Simulation summary

## Sc2CuAuSn2 in Pm
r2SCAN results
ħω_p: 0.87 eV
vF,rms: 2.41 ×10⁵ m/s
figure of merit ρ0λ: 170 ×10⁻¹⁶ Ω m²
minimum plasma energy ħω_p: 0.77 eV
ωp,max: 0.98 eV
ρ × λ (best axis): 144 ×10⁻¹⁶ Ω m²

## intermetallic ScNi₄Ir in F-43m
r2SCAN results
ħω_p: 2.99 eV
vF,rms: 1.95 ×10⁵ m/s
figure of merit ρ0λ: 12.8 ×10⁻¹⁶ Ω m²
degree of spin polarization of the current: -5 %

## Y2HfZrAs4 in P2/m
r2SCAN results
ħω_p: 4.58 eV
vF,rms: 6.53 ×10⁵ m/s
figure of merit ρ0λ: 16.3 ×10⁻¹⁶ Ω m²
minimum plasma energy ħω_p: 4.38 eV
ωp,max: 4.73 eV
ρ × λ (best axis): 15.4 ×10⁻¹⁶ Ω m²

## intermetallic YNi₂Zn₉ in I4₁/amd
r2SCAN results
ħω_p: 3.12 eV
vF,rms: 3.05 ×10⁵ m/s
figure of merit ρ0λ: 17.5 ×10⁻¹⁶ Ω m²
minimum plasma energy ħω_p: 2.92 eV
ωp,max: 3.22 eV
ρ × λ (best axis): 16.7 ×10⁻¹⁶ Ω m²

## CaPd6Bi4 in P-6m2
r2SCAN results
ħω_p: 4.02 eV
vF,rms: 5.55 ×10⁵ m/s
figure of merit ρ0λ: 17.9 ×10⁻¹⁶ Ω m²
minimum plasma energy ħω_p: 3.72 eV
ωp,max: 4.55 eV
ρ × λ (best axis): 14.6 ×10⁻¹⁶ Ω m²

## Ba4Pd2Al3 in C2/m
r2SCAN results
ħω_p: 2.46 eV
vF,rms: 3.44 ×10⁵ m/s
figure of merit ρ0λ: 32.3 ×10⁻¹⁶ Ω m²
minimum plasma energy ħω_p: 1.37 eV
ωp,max: 3.71 eV
ρ × λ (best axis): 16.2 ×10⁻¹⁶ Ω m²

## intermetallic Hf₂FeRh in P4/mmm
r2SCAN results
ħω_p: 4.54 eV
vF,rms: 4.92 ×10⁵ m/s
figure of merit ρ0λ: 12.4 ×10⁻¹⁶ Ω m²
minimum plasma energy ħω_p: 4.18 eV
ωp,max: 5.18 eV
ρ × λ (best axis): 9.69 ×10⁻¹⁶ Ω m²

## intermetallic YNi₁₂ in I4/mmm
r2SCAN results
ħω_p: 3.89 eV
vF,rms: 2.09 ×10⁵ m/s
figure of merit ρ0λ: 10.5 ×10⁻¹⁶ Ω m²
minimum plasma energy ħω_p: 3.73 eV
ωp,max: 4.19 eV
ρ × λ (best axis): 9.19 ×10⁻¹⁶ Ω m²

## yttrium indium silicide YInSi in Cmcm
r2SCAN results
ħω_p: 4.86 eV
vF,rms: 6.73 ×10⁵ m/s
figure of merit ρ0λ: 15.1 ×10⁻¹⁶ Ω m²
minimum plasma energy ħω_p: 4.38 eV
ωp,max: 5.48 eV
ρ × λ (best axis): 11.9 ×10⁻¹⁶ Ω m²

## intermetallic ScNiRhSn in F-43m
r2SCAN results
ħω_p: 3.32 eV
vF,rms: 3.67 ×10⁵ m/s
figure of merit ρ0λ: 17.8 ×10⁻¹⁶ Ω m²

## intermetallic FeNiPt in Cm
r2SCAN results
ħω_p: 5.48 eV
vF,rms: 4.52 ×10⁵ m/s
figure of merit ρ0λ: 10.3 ×10⁻¹⁶ Ω m²
minimum plasma energy ħω_p: 5.36 eV
ωp,max: 5.65 eV
ρ × λ (best axis): 9.49 ×10⁻¹⁶ Ω m²

## intermetallic Ti₄Zn₅ in I4/mmm
r2SCAN results
ħω_p: 2.36 eV
vF,rms: 2.88 ×10⁵ m/s
figure of merit ρ0λ: 28.1 ×10⁻¹⁶ Ω m²
minimum plasma energy ħω_p: 2.01 eV
ωp,max: 2.93 eV
ρ × λ (best axis): 20.0 ×10⁻¹⁶ Ω m²

## intermetallic Hf₃Zr₃In₂ in Pmmm
r2SCAN results
ħω_p: 3.39 eV
vF,rms: 3.64 ×10⁵ m/s
figure of merit ρ0λ: 16.1 ×10⁻¹⁶ Ω m²
minimum plasma energy ħω_p: 3.25 eV
ωp,max: 3.51 eV
ρ × λ (best axis): 15.3 ×10⁻¹⁶ Ω m²

## intermetallic LaMg₅Cu₂ in Immm
r2SCAN results
ħω_p: 5.08 eV
vF,rms: 6.14 ×10⁵ m/s
figure of merit ρ0λ: 12.6 ×10⁻¹⁶ Ω m²
minimum plasma energy ħω_p: 4.35 eV
ωp,max: 5.71 eV
ρ × λ (best axis): 9.70 ×10⁻¹⁶ Ω m²

## intermetallic Zr₆Co₅Ru in Cmmm
r2SCAN results
ħω_p: 3.88 eV
vF,rms: 4.14 ×10⁵ m/s
figure of merit ρ0λ: 14.9 ×10⁻¹⁶ Ω m²
minimum plasma energy ħω_p: 3.79 eV
ωp,max: 3.95 eV
ρ × λ (best axis): 14.1 ×10⁻¹⁶ Ω m²

## palladium platinum germanide Pd₃Pt₃Ge₂ in Pmmm
r2SCAN results
ħω_p: 2.32 eV
vF,rms: 3.20 ×10⁵ m/s
figure of merit ρ0λ: 31.5 ×10⁻¹⁶ Ω m²
minimum plasma energy ħω_p: 2.20 eV
ωp,max: 2.50 eV
ρ × λ (best axis): 25.3 ×10⁻¹⁶ Ω m²

## intermetallic BaPt₅Sn₂ in Immm
r2SCAN results
ħω_p: 3.77 eV
vF,rms: 4.39 ×10⁵ m/s
figure of merit ρ0λ: 17.1 ×10⁻¹⁶ Ω m²
minimum plasma energy ħω_p: 3.33 eV
ωp,max: 4.39 eV
ρ × λ (best axis): 12.9 ×10⁻¹⁶ Ω m²

## Cr2ZrSbO8 in Cmmm
r2SCAN+U results
ħω_p: 1.29 eV
vF,rms: 1.52 ×10⁵ m/s
figure of merit ρ0λ: 48.6 ×10⁻¹⁶ Ω m²
minimum plasma energy ħω_p: 0.99 eV
ωp,max: 1.50 eV
ρ × λ (best axis): 36.2 ×10⁻¹⁶ Ω m²

## intermetallic NbMnRuZn in F-43m
r2SCAN results
ħω_p: 2.64 eV
vF,rms: 2.57 ×10⁵ m/s
figure of merit ρ0λ: 18.9 ×10⁻¹⁶ Ω m²

## niobium chromium carbide Nb₃Cr₃C in Fd-3m
r2SCAN results
ħω_p: 1.11 eV
vF,rms: 2.11 ×10⁵ m/s
figure of merit ρ0λ: 94.6 ×10⁻¹⁶ Ω m²

## Sc5Ir2Sn4 in Pbam
r2SCAN results
ħω_p: 3.46 eV
vF,rms: 4.82 ×10⁵ m/s
figure of merit ρ0λ: 21.6 ×10⁻¹⁶ Ω m²
minimum plasma energy ħω_p: 1.54 eV
ωp,max: 4.85 eV
ρ × λ (best axis): 12.4 ×10⁻¹⁶ Ω m²

## intermetallic BaSr₂LaRh in P4/mmm
r2SCAN results
ħω_p: 2.14 eV
vF,rms: 3.08 ×10⁵ m/s
figure of merit ρ0λ: 35.6 ×10⁻¹⁶ Ω m²
minimum plasma energy ħω_p: 2.10 eV
ωp,max: 2.22 eV
ρ × λ (best axis): 31.7 ×10⁻¹⁶ Ω m²

## scandium nickel copper silicide Sc₂Ni₃CuSi₄ in P-4m2
r2SCAN results
ħω_p: 5.23 eV
vF,rms: 6.11 ×10⁵ m/s
figure of merit ρ0λ: 11.2 ×10⁻¹⁶ Ω m²
minimum plasma energy ħω_p: 4.59 eV
ωp,max: 5.52 eV
ρ × λ (best axis): 10.1 ×10⁻¹⁶ Ω m²

## intermetallic HfMoSn in I4mm
r2SCAN results
ħω_p: 0.72 eV
vF,rms: 2.00 ×10⁵ m/s
figure of merit ρ0λ: 220 ×10⁻¹⁶ Ω m²
minimum plasma energy ħω_p: 0.67 eV
ωp,max: 0.80 eV
ρ × λ (best axis): 182 ×10⁻¹⁶ Ω m²

## intermetallic RhSn₄ in I4₁/acd
r2SCAN results
ħω_p: 3.73 eV
vF,rms: 6.18 ×10⁵ m/s
figure of merit ρ0λ: 23.7 ×10⁻¹⁶ Ω m²
minimum plasma energy ħω_p: 3.61 eV
ωp,max: 3.79 eV
ρ × λ (best axis): 21.9 ×10⁻¹⁶ Ω m²

## intermetallic RhZnAl₂ in I-4m2
r2SCAN results
ħω_p: 5.84 eV
vF,rms: 8.41 ×10⁵ m/s
figure of merit ρ0λ: 13.1 ×10⁻¹⁶ Ω m²
minimum plasma energy ħω_p: 4.83 eV
ωp,max: 6.29 eV
ρ × λ (best axis): 11.7 ×10⁻¹⁶ Ω m²

## manganese copper gallium carbide Mn₄CuGaC₂ in P-6m2
r2SCAN results
ħω_p: 1.73 eV
vF,rms: 2.41 ×10⁵ m/s
figure of merit ρ0λ: 42.4 ×10⁻¹⁶ Ω m²
minimum plasma energy ħω_p: 1.20 eV
ωp,max: 1.94 eV
ρ × λ (best axis): 32.3 ×10⁻¹⁶ Ω m²

## SrCuP2 in Cmcm
r2SCAN results
ħω_p: 5.55 eV
vF,rms: 9.40 ×10⁵ m/s
figure of merit ρ0λ: 15.9 ×10⁻¹⁶ Ω m²
minimum plasma energy ħω_p: 1.22 eV
ωp,max: 7.62 eV
ρ × λ (best axis): 8.96 ×10⁻¹⁶ Ω m²

## zirconium aluminum nitride Zr₂AlN in R-3m
r2SCAN results
ħω_p: 4.13 eV
vF,rms: 5.52 ×10⁵ m/s
figure of merit ρ0λ: 17.0 ×10⁻¹⁶ Ω m²
minimum plasma energy ħω_p: 4.12 eV
ωp,max: 4.13 eV
ρ × λ (best axis): 16.1 ×10⁻¹⁶ Ω m²

## La2Ni4AlGe3 in P-4m2
r2SCAN results
ħω_p: 3.85 eV
vF,rms: 3.70 ×10⁵ m/s
figure of merit ρ0λ: 13.4 ×10⁻¹⁶ Ω m²
minimum plasma energy ħω_p: 2.49 eV
ωp,max: 4.37 eV
ρ × λ (best axis): 10.4 ×10⁻¹⁶ Ω m²

## intermetallic LaPd₄GaAl₂ in R-3m
r2SCAN results
ħω_p: 4.87 eV
vF,rms: 5.98 ×10⁵ m/s
figure of merit ρ0λ: 13.8 ×10⁻¹⁶ Ω m²
minimum plasma energy ħω_p: 3.57 eV
ωp,max: 5.41 eV
ρ × λ (best axis): 11.2 ×10⁻¹⁶ Ω m²

## intermetallic ScMg₂Ag₃ in P4/mmm
r2SCAN results
ħω_p: 5.98 eV
vF,rms: 7.48 ×10⁵ m/s
figure of merit ρ0λ: 11.1 ×10⁻¹⁶ Ω m²
minimum plasma energy ħω_p: 5.97 eV
ωp,max: 5.99 eV
ρ × λ (best axis): 11.1 ×10⁻¹⁶ Ω m²